| Crystal | Space group | System | Theory | Remark | Result |
|---|---|---|---|---|---|
| Ni₂GaAlS₅ (nickel gallium aluminum sulfide) | P6₃mc, #186 | - | r2SCAN meta-GGA | - | largest atomic magnetic moment 1.34 μB; saturation magnetisation μ_0M_s 0.00 T; energy gain of the FM state over the most stable alternative spin configuration -153 meV per magnetic atom |
| Ba3Mo2O5Cl2 | I4/mmm | - | HSE06 hybrid DFT | - | formation energy from the elements -2.33 eV/atom |
| Hf₂SnO₅ (hafnium tin oxide) | P2₁/c, #14 | - | r2SCAN+rVV10 | - | D_calc 8.97 g/cm³; energy above the convex hull of competing phases 20 meV atom⁻¹; cohesive energy per atom 7.13 eV/atom |
| RbRuO₂ (rubidium ruthenium oxide) | Cmcm, #63 | - | r2SCAN meta-GGA | - | D_calc 4.17 g/cm³; energy above the convex hull of competing phases 112 meV atom⁻¹; cohesive energy per atom 4.39 eV/atom |
| Bi₂TeSe₆ | P-1, #2 | - | r2SCAN+rVV10 | - | magnetization M 0.00 μB per atom |
| In₂GeSe₅ | Pc, #7 | - | r2SCAN+rVV10 | - | formation energy from the elements -0.52 eV/atom |
| NaMnO₂ (sodium manganese oxide) | C2/c, #15 | - | r2SCAN meta-GGA | - | magnetization M 0.00 μB per atom |
| MnCdGeO₄ | Pnma, #62 | - | r2SCAN+U+rVV10 | - | theoretical direct gap E_g^dir 1.25 eV |
| GaMnPo₂ | P-3m1, #164 | (01-12) slab, non-spin-polarized | r2SCAN meta-GGA | perhaps lowered by a distortion | E_surf 0.61 J/m² |
| Sr₃YFeN₄ (strontium yttrium iron nitride) | P2₁, #4 | - | r2SCAN meta-GGA | - | formation energy from the elements -1.01 eV/atom |
| Ag₂HgZnF₄ (silver mercury zinc fluoride) | I-42m, #121 | - | derived from G₀W₀@HSE06 | - | band gap increase from HSE06 to G0W0 1.24 eV |
| PbPd₂TiO₅ (lead palladium titanium oxide) | Pmma, #51 | - | r2SCAN meta-GGA | - | formation energy from the elements -1.61 eV/atom |
| K2Nb3SbO11 | P1 | - | r2SCAN meta-GGA | - | theoretical bandgap energy 3.45 eV |
| GaV₁₂O₃₀ (gallium vanadium oxide) | Pmm2, #25 | - | r2SCAN meta-GGA | - | D_calc 3.50 g/cm³; energy above the convex hull of competing phases 79 meV atom⁻¹; cohesive energy per atom 5.77 eV/atom; electronic DOS g(E_F) 0.14 per eV per atom |
| wurtzite MgTe | P63mc | - | G₀W₀@r2SCAN, before the exciton | - | theoretical G0W0 band gap without excitonic effects 4.14 eV |
| PtScO4 | I41md | - | r2SCAN meta-GGA | - | D_calc 7.31 g/cm³; cohesive energy per atom 5.35 eV/atom; electronic DOS g(E_F) 0.148 per eV per atom |
| Mn₃FeIr₂ intermetallic | Amm2, #38 | - | r2SCAN meta-GGA | - | formation energy from the elements -0.30 eV/atom |
| Fe₃Co₄B₃ (iron cobalt boride) | P6₃mc, #186 | (20-21) slab | r2SCAN meta-GGA | - | E_surf 2.75 J/m² |
| SrIn2RuO6 | P21/c | - | r2SCAN meta-GGA | - | V/N 12.6 Å³ per atom |
| α-AlF₃ | R-3c, #167 | - | derived from diffusion Monte Carlo on cohesion (with LDA's fixed nodes) and from the RPA on formation and cohesion (on r2SCAN's orbitals) | - | RPA underestimate of E_coh 0.26 eV/atom |
| SrMg₅Ge₃ (strontium magnesium germanide) | P4/nmm, #129 | - | r2SCAN meta-GGA | - | D_calc 3.42 g/cm³; energy above the convex hull of competing phases -1 meV atom⁻¹; cohesive energy per atom 2.89 eV/atom; electronic DOS g(E_F) 0.01 per eV per atom |
| HfInSbS₅ | P2₁/m, #11 | - | r2SCAN+rVV10 | - | theoretical direct gap E_g^dir 0.91 eV |
| Zr₂Fe₂In intermetallic | Cmmm, #65 | - | r2SCAN meta-GGA | - | formation energy from the elements -0.17 eV/atom |
| In₂SiO₃ | Cmc2₁, #36 | - | r2SCAN meta-GGA | - | D_calc 4.60 g/cm³; energy above the convex hull of competing phases 27 meV atom⁻¹; cohesive energy per atom 5.01 eV/atom |